Computed values

We ran DFT (r2SCAN) on CaLaAgSn (F-43m) and found that its unscreened plasma energy of free electrons is 3.02 eV, its lowest plasmon is 11.16 eV, its sunlight absorbed by an opaque piece is 48 %, its daylight through a 10 nm film is 21 % and its mean interband ε2 from 800 to 2500 nm is 18.
When Li3MgHg2 (P-3m1) is calculated with DFT (r2SCAN), the unscreened plasma energy of free electrons is 6.39 eV, the least unscreened plasma energy over polarisations is 5.29 eV, the lowest plasmon is 7.60 eV, the plasmonic quality −ε1/ε2 at 633 nm is 1.3, the sunlight absorbed by an opaque piece is 21 % and the daylight through a 10 nm film is 27 %.
We ran DFT (r2SCAN) on Ba2RuPtGa6 (R-3m) and found that its unscreened plasma energy of free electrons is 2.53 eV, its least unscreened plasma energy over polarisations is 2.18 eV, its lowest plasmon is 12.02 eV, its sunlight absorbed by an opaque piece is 47 %, its daylight through a 10 nm film is 26 % and its width of hyperbolic range is 0.00 eV.
We ran DFT (r2SCAN) on DyRu2P2 (I4/mmm) and found that its unscreened plasma energy of free electrons is 4.38 eV, its least unscreened plasma energy over polarisations is 3.78 eV, its lowest plasmon is 20.81 eV, its sunlight absorbed by an opaque piece is 48 %, its daylight through a 10 nm film is 32 % and its width of hyperbolic range is 0.00 eV.